Computed values

## monoclinic MnAgCsCl4 (space group No. 11)
r2SCAN+U+rVV10 results
ΔE to next VB (same spin): 0.18 eV

## CuSe6Br2 (space group P-1)
r2SCAN+rVV10 results
ΔE to next VB (same spin): 0.00 eV

## monoclinic MnCo3Li2O8 (space group No. 12)
r2SCAN+U results
ΔE to next VB (same spin): 0.08 eV

## rhombohedral WNi2ZnO6 (space group No. 146)
r2SCAN+U results
ΔE to next VB (same spin): 0.00 eV

## tetragonal Cu2LuLiF8 (space group No. 97)
r²SCAN results
ΔE to next VB (same spin): 0.00 eV

## Sm3OsO7 (space group Cmcm)
r²SCAN results
ΔE to next VB (same spin): 0.00 eV

## rhombohedral FeBi2CaO6 (space group No. 146)
r2SCAN+U results
ΔE to next VB (same spin): 0.19 eV

## monoclinic PdMnTl2Br6 (space group No. 12)
r2SCAN+U+rVV10 results
ΔE to next VB (same spin): 0.11 eV